Compound  Symmetry  System  Theory  Result
CsRbLiRhBr6  P3m1  +3% biaxial strain in the (11-20) plane  AM05  elastic strain energy 3.740 meV per atom; average in-plane stress (tensile positive) 0.583 GPa
trigonal PtSn3S6Se2  P3m1, no. 156  -1.2% axial strain in the [11-20] direction  rVV10  elastic strain energy 1.133 meV per atom; uniaxial tensile stress (negative in compression) -1.304 GPa
Hf2N2S  P-3m1  +1.5% uniaxial strain along [0001]  r2SCAN meta-GGA  elastic strain energy 2.330 meV per atom; uniaxial tensile stress (negative in compression) 3.628 GPa
rhombohedral silver nitrate (AgNO3)  R-3c, no. 167  [0001]–[11-20] shear strain: +1.5%  r2SCAN meta-GGA  elastic strain energy 0.103 meV per atom; τ 0.168 GPa